Simulation summary

CoAu₂SiO₄ in Pc
functional: PBE+U
lattice parameter a: 5.826 Å
b lattice parameter: 6.258 Å
unit-cell parameter c: 8.636 Å
conventional unit-cell parameter β: 131.5 degrees